Calculated properties

[r²SCAN] Y6VO12 in R-3, neutral lithium at an interstitial site, supercell size: 38 atoms (remark: doubtful): electronic DOS in a window of about ±0.4 eV centered on the Fermi energy = 0.402 states/eV per atom, net spin magnetisation per cell = 0.991 μ_B
[HISS] Ga3Al5N7As in Cm, neutral nitrogen monovacancy (site 6 of 7), supercell size: 32 atoms: electronic DOS in a window of about ±0.4 eV centered on the Fermi energy = 0.062 states/eV per atom
[r²SCAN] Hf3Zn3N in Fd-3m, strontium-on-hafnium substitution, site fraction 1/12 (remark: doubtful: the average over energy may be far from the value at the Fermi level itself, and can even change the other way): electronic DOS in a window of about ±0.4 eV centered on the Fermi energy = 0.524 states/eV per atom
[r²SCAN] KLa2MnO5 in Immm: electronic DOS in a window of about ±0.4 eV centered on the Fermi energy = 0.171 states/eV per atom, DOS spin polarization near EF = 100 %, largest on-site spin moment = 3.541 μ_B